DFT results

At the HSE06 level, H interstitial in an amorphous Ga-Zn mixed oxide (Ga:Zn = 1:1 by moles of metal) (mean over samples) (remark: a learned potential made the glass; not checked against measurements; the RPA puts such levels lower in energy) shows a thermodynamic transition level (+1/-1) below E_C (most favorable site per charge state, only hydride configurations at q = -1) of -0.24 eV and a defect level +1/-1 below E_C (positive = below the CBM), with each charge state at its minimum-energy site of -0.19 eV.
According to HSE06, a-InGaZnO (In:Ga:Zn = 1:1:2) with one O atom replaced by F (at an O site originally bonded to Zn at 1.88 Å, Zn at 1.88 Å, In at 2.08 Å) (remark: a learned potential made the glass; not checked against measurements; one site in one model; may include the glass's own relaxation; includes a lasting rearrangement of the glass) has a trap depth E_c − E_t (+/−) of -0.74 eV.
According to DD-PBE0, O interstitial in an amorphous In-Zn mixed oxide (In:Zn = 5:1 by moles of metal) (at a site where it rests at charge 0 as a peroxide ion, with O bonded to In at 2.11 Å, In at 2.27 Å, and O bonded to Zn at 2.15 Å, In at 2.23 Å, In at 2.23 Å) (remark: a learned potential made the glass; not checked against measurements, and a related check on crystals missed; a single hole may be bound too weakly; one site in one model) has a trap depth E_c − E_t (0/−) of -0.13 eV, a trap depth E_c − E_t (−/2−) of 1.29 eV, a trap level E_t − E_v (0/−) of 2.67 eV and a trap level E_t − E_v (−/2−) of 1.25 eV.
At the DD-PBE0 level, the F_O defect in amorphous InGaZnO4 (at an O site originally bonded to Ga at 1.86 Å, In at 2.17 Å, Zn at 2.18 Å, Zn at 2.19 Å) (remark: a learned potential made the glass; not checked against measurements; one site in one model) shows a trap depth E_c − E_t (+/−) of -0.19 eV.